formula; case; functional; remark; Pt 4f7/2 core-level binding energy (CLBE, Fermi-level reference, aligned to one measured peak) [eV]; Pt 4f7/2 binding energy shift relative to the substrate peak [eV]
clean Pt(111); "surface Pt atom (bonded to H and 9 Pt; 0.1 Å above the adsorbate-free surface's top heavy atom) beside the adsorbed product of the step OH* → O* + H* (earlier: OH is adsorbed alone), adsorption density 0.94 nm⁻²"; PBEsol ΔSCF on r²SCAN+rVV10 geometries; "the program warned about the relaxation's electronic state; the product may have lower forms"; 71.47; 0.41